Calculated properties

InGa4AsSb4 [Imm2], (100) surface, 4.3 Å film; PBEsol; ionization potential 4.91 eV
SrAu₃Sn₂ [P-1], neutral v_Sn (7-fold site), 24-atom cell, chemical potentials of the pure elements; PET-OMat-S (machine-learned potential); formation energy 1.07 eV
weberite-type Y₃TaO₇ [C222₁]; MACE-MPA-0+D3(BJ) (machine-learned potential); formation energy -3.63 eV per atom
Mg₂AuAg [Fm-3m], (110) surface plane, d_slab = 13.9 Å; LDA (remark: doubtful: it includes the strain energy of another functional's geometry); surface energy 1.20 J/m²